rutile SnO₂ (P4₂/mnm), calcium at the tin position, charge -2, atom: Sn with 6 O at 1.99 to 2.09 Å, 3.2 Å from the defect by r2SCAN ΔSCF (remark: such values missed their lab check, which had only other elements) -> core-level Sn 3d binding-energy shift (relative to the perfect crystal) -1.03 eV, initial-state part of the Sn 3d shift (relative to the perfect crystal) -1.05 eV, final-state (screening) part of the Sn 3d shift (relative to the perfect crystal) 0.02 eV